With r2SCAN meta-GGA, we obtain for N1 Sc1 Zr2 (P-3m1, trigonal) an average volume per atom of 18.0 A^3/atom. With r2SCAN meta-GGA, we obtain for Al2 Mg1 Pd2 (P4/mbm, tetragonal) an average volume per atom of 15.7 A^3/atom. With HSE06 hybrid DFT, we obtain for O5 Sc2 Zr1 (Cmcm, orthorhombic) an average volume per atom of 13.4 A^3/atom. With r2SCAN meta-GGA, we obtain for Ir2 Ru5 V1 (Amm2, orthorhombic) an average volume per atom of 13.6 A^3/atom. With r2SCANh, we obtain for Ge8 O24 Sn1 Zn7 (Pm, monoclinic) an average volume per atom of 9.4 A^3/atom.